Simulation summary

* fluorite-type PtGa$_2$, (001) surface orientation, [110] transport direction, no grain boundaries, purely diffuse surface scattering: r2SCAN + a Boltzmann size-effect model (remark: not checked against measurements; its bulk resistivity comes from a calculation that missed its lab check) resistivity at 295 K for a film thickness of 5 nm 20.3 μΩ-cm, resistivity at 295 K for a film thickness of 10 nm 15.6 μΩ-cm, resistivity at 295 K for a film thickness of 20 nm 13.0 μΩ-cm
* L12 MgAg$_3$, (001) surface orientation, [100] transport direction, no grain boundaries, purely diffuse surface scattering: r2SCAN + a Boltzmann size-effect model (remark: not checked against measurements; its bulk resistivity comes from a calculation that missed its lab check) resistivity at 295 K for a film thickness of 5 nm 8.19 μΩ-cm, resistivity at 295 K for a film thickness of 10 nm 5.97 μΩ-cm, resistivity at 295 K for a film thickness of 20 nm 4.63 μΩ-cm
* LiPtGa$_2$ (space group #225), (111) surface orientation, [10-1] transport direction, no grain boundaries, purely diffuse surface scattering: r2SCAN + a Boltzmann size-effect model (remark: not checked against measurements; its bulk resistivity comes from a calculation that missed its lab check) resistivity at 295 K for a film thickness of 5 nm 22.6 μΩ-cm, resistivity at 295 K for a film thickness of 10 nm 16.4 μΩ-cm, resistivity at 295 K for a film thickness of 20 nm 13.3 μΩ-cm
* D011 Al$_3$Ni, (110) surface orientation, [001] transport direction, no grain boundaries, purely diffuse surface scattering: r2SCAN + a Boltzmann size-effect model (remark: not checked against measurements; its bulk resistivity comes from a calculation that missed its lab check) resistivity at 295 K for a film thickness of 5 nm 29.4 μΩ-cm, resistivity at 295 K for a film thickness of 10 nm 22.4 μΩ-cm, resistivity at 295 K for a film thickness of 20 nm 18.6 μΩ-cm